- reaction Ti(NH2)Cp2* → TiCp2(NH)* + H* on N/Ti-terminated TiN(100): harmonic transition-state theory on r²SCAN+rVV10//rev-vdW-DF2 (remark: the same calculation in rev-vdW-DF2 missed its lab check on barriers) log₁₀ of the forward rate constant k_f (s⁻¹) at 200 °C 2.6, log₁₀ of the forward rate constant k_f (s⁻¹) at 300 °C 4.4, log₁₀ of the forward rate constant k_f (s⁻¹) at 400 °C 5.7, log10 of the reverse rate coefficient in s⁻¹ per surface site at 300 °C, for unit coverages of the reacting species 6.0
- reaction Ru(CH3)Cp(CO)2* → Ru(CH3)Cp(CO)* + CO* on Ru(0001) precovered with 1.9 (Cp) per nm², supercell area of 1.59 nm²: rev-vdW-DF2 (remark: this method missed its lab check on clean surfaces' barriers; the clean surface's value is doubtful) change in apparent activation energy relative to the clean surface, both measured from the gas phase 0.08 eV
- GaAlAs₂:Zn (P-4m2, 12.5% of Ga sites, [Zn] = 1.4×10²¹ cm⁻³), ordered alloy, neutral dopants in a periodic supercell, undoped r2SCAN lattice parameters, without SOC: r2SCAN (remark: not checked against measurements) doping-induced shift of the lowest level of the split conduction band edge 0.070 eV, spectral weight of the lowest level of the split conduction band edge 50 %, energy shift on doping of the second-lowest component of the split conduction band minimum 0.291 eV, fraction of conduction-band-edge spectral weight in the second lowest of the split levels 46 %
- AlH2Cp adsorbed on Al/Cu-terminated η2-CuAl(001) (axes b < c < a): detailed balance with unit sticking on r²SCAN+rVV10//rev-vdW-DF2 (remark: the same calculation in rev-vdW-DF2 missed its lab check on binding energies) log₁₀ of the desorption rate coefficient in s⁻¹ at 200 °C -7.0, log₁₀ of the desorption rate coefficient in s⁻¹ at 300 °C -2.8, log₁₀ of the desorption rate coefficient in s⁻¹ at 400 °C 0.2
- oxygen vacancy near the a-HfO₂/a-Al₂O₃ interface, 1.9 Å deep in the a-HfO₂ layer measured from interface 1, bonded to 3 Hf: HSE06 (remark: one site in one model; this method missed its lab check) isotropic 177Hf hyperfine splitting constant of the atom bearing the most spin density, in the -1 charge state 220.9 MHz
- paraguanajuatite (dibismuth triselenide), Ag at an interstitial site (Agᵢ), using elemental reference phases for the atomic chemical potentials: r²SCAN+rVV10 with HSE06 band edges (remark: a lower state may be missing; not checked against measurements) formation energy with the Fermi level at midgap 0.16 eV, preferred defect charge q with the electron chemical potential at mid-gap 1 e
- Mo(110) with half a monolayer of O adsorbed at three-fold hollows in a (2×1) pattern, C atom (in C9H21O3Ti; bonded to 3 H and C; one of 6 alike) of reacted Ti(OiPr)4 (split into C9H21O3Ti (on Mo and O) and C3H7O (on Mo)), θ = 0.55 nm⁻²: RPBE ΔSCF on r²SCAN+rVV10 geometries (remark: not checked against measurements; other products may be lower) core-level C 1s binding-energy shift (relative to C bonded to 3 H and C in gaseous Ti(OiPr)4, after adding the adsorbate-free surface's work function) -0.46 eV
- SiHI₂/NbSi₂(101̄2) (Si termination, CH₃O precoverage 7.8 nm⁻²), supercell area of 1.53 nm²: rev-vdW-DF2 (remark: this method missed its lab check on clean surfaces; the surface itself rearranges; includes a transfer of charge that depends on the cell, and is probably overstated) ΔE_form with HI, SiH₄ and H₂ gases as the energy reference -1.17 eV
- zinc-blende Si₀.₅Ge₀.₅, Ni on the Si site (NiSi), an ordered alloy, charge -2, spin 1, about C3v symmetry, nucleus: Ni with 4 Ge at 2.33 Å, part of the defect and with the most spin: DD-PBE0 on HSE06 geometries (remark: transition-metal guests' couplings missed their lab check; much of the isotropic part may be the PAW potential's error; the orbital term is left out, and may be large) A_iso(⁶¹Ni) 15.2 MHz
- HCl(ads) → Cl(ads) + H(ads) on Al/Rh-terminated RhAl(110) with a preadsorbed P coverage of 7.9 nm⁻², supercell area of 1.01 nm²: RPBE//rev-vdW-DF2 (remark: the layer has a lower arrangement that the search missed; the surface itself rearranges; the search may have missed a lower arrangement of the layer) transition-state energy relative to the adsorbed reactant 0.08 eV, saddle-point energy with respect to the gaseous reactant 0.14 eV
- amorphous In-Zn oxide (In:Zn = 1:2), In atom (bonded to 6 O; 3.67 Å from the defect) at an O vacancy holding one H (charge +1; as H on metal; the missing O was bonded to 1 In and 3 Zn; nearest metals Zn at 1.7 Å, In at 1.9 Å, Zn at 2.2 Å, Zn at 2.7 Å and In at 3.3 Å): LAK on r²SCAN geometries (remark: such values missed their lab check, which had only other elements; a learned potential made the glass; the sign means little, as η is near 1) indium-115 quadrupolar coupling C_Q 105 MHz
- amorphous In-Ga-Zn oxide (In:Ga:Zn = 5:1:6), O atom (bonded to 2 In and 3 Zn; 2.72 Å from the defect) at an O vacancy holding two H (charge +2; as one H on metal and a hydroxyl; the missing O was bonded to 1 In and 2 Zn; nearest metals Zn at 1.9 Å, Zn at 2.0 Å, In at 2.2 Å, Zn at 2.7 Å and Zn at 3.1 Å): LAK on r²SCAN geometries (remark: such values missed their lab check; a learned potential made the glass) ¹⁷O C_Q 1.98 MHz
- a-SiO₂ with a surface fluorine concentration of 4.1 at./nm², etch step (*O)SiF3 + CHF3(g) → *OCHF2 + SiF4(g) (CHF3 breaking the last Si-O back bond; once the site has reacted with 2 HF), initial d(Si-F) = 1.56, 1.57, 1.57 Å and d(Si-O) = 1.60 Å at the reacting Si, 1.60 Å bond broken, cell area 1.45 nm²: transition-state theory on RPBE//r²SCAN+rVV10 (remark: r2SCAN+rVV10 missed its lab check on barriers; a lower path may exist; one patch of a glass that a learned potential made; one site of one small amorphous model; the surface is metastable, as it has a lower form) log10 reaction rate (s⁻¹ per free site, from gas, 1 Torr, 25 °C) -64.3, log10 reaction rate (s⁻¹ per free site, from gas, 1 Torr, 250 °C) -36.3, log10 reaction rate (s⁻¹ per free site, from gas, 1 Torr, 600 °C) -21.2
- amorphous In-Ga-Zn oxide (In:Ga:Zn = 3:2:1), O atom (bonded to 1 In, 1 Ga and 1 Zn at 1.83 to 2.13 Å), defect-free, quenched sample 3: r2SCAN (remark: such values missed their lab check; a learned potential made the glass) ¹⁷O C_Q 5.09 MHz, quadrupolar asymmetry parameter η_Q 0.60
- m-hafnium(IV) oxide, Sn-Zr pair (SnHf–ZrHf), charge -1, spin 1/2, about C1 symmetry, nucleus: Zr with 7 O at 2.02 to 2.27 Å, part of the defect, 3.87 Å from the atom with the most spin: HSE06 (remark: this charge is never the stable one) quadrupolar coupling constant of ⁹¹Zr -26.9 MHz, electric field gradient asymmetry parameter 0.51, net spin within the atom's Voronoi cell 0.017 electrons, PAW-sphere s spin population of the atom 0.002 electrons, d contribution to the site's PAW-sphere spin magnetisation 0.014 electrons
- reactant complex of the gas-phase abstraction Rh(EtCp)(CO)2 + OH → Rh(cyclo[C(CHCH3)CHCHCHCH])(CO)2 + H2O, doublet state: PW6B95-D3(BJ)//ωB97X-D3(BJ) (remark: not checked against measurements) enthalpy change from the free reactants at 298 K -73.9 kJ mol⁻¹